DFT results

Compound; Symmetry; Case; Theory; Result
WC-type zirconium monotelluride; -; cadmium atom occupying a zirconium lattice site, substitution level 1/18; DFT (PBEsol); density of states within about 0.4 eV of the Fermi level 0.361 states/eV per atom
S3SeTaTl3; R3m; cadmium atom occupying a thallium lattice site, substitution level 1/12; hybrid DFT (HSE06); "lattice constant a 10.97 Å; lattice constant c 6.987 Å; change in volume per atom -1.397 %"
AsLaORh; P4/nmm; -; DFT (PBEsol); bulk modulus 101 GPa
CuLuO3; R-3c; -; SevenNet-0 (machine-learned potential); highest zone-centre vibration of the computed cell 574.4 cm⁻¹